1. amorphous InGaZnO4 (cooled at 270 K/ps), O atom (bonded to 2 In and 2 Zn; 3.80 Å from the defect) at an O vacancy (charge +2; the missing O was bonded to 1 In, 1 Ga and 1 Zn; nearest metals In at 2.6 Å, Zn at 2.7 Å, Zn at 2.8 Å, Ga at 2.9 Å and In at 3.1 Å): HSE06 on r²SCAN geometries (remark: such values missed their lab check; a learned potential made the glass; includes a lasting rearrangement of the glass) ¹⁷O QCC (C_Q) 2.84 MHz